Calculated properties

crystal	functional	nearest Ag neighbor distance at the minimum-energy binding site [Å]	elevation above the unadsorbed surface's outermost atom at the energetically lowest site [Å]	q_Bader at the most stable adsorption site [e]	absolute Hirshfeld spin moment of the adatom at its most stable site [μ_B]	energy of the hcp hollow relative to the fcc hollow [eV]
bismuth adatom on silver (111)	r²SCAN+rVV10	2.78	2.14	0.10	0.00	0.045